DFT results

Crystal & Symmetry & Functional & Result \\
\hline
KBiTe2 & R-3m, No. 166 & r2SCAN+rVV10 & volume 36.4 Å³ per atom \\
Ta7Nb12N20 & P-6m2, No. 187 & r2SCAN & formation energy -1.27 eV per atom \\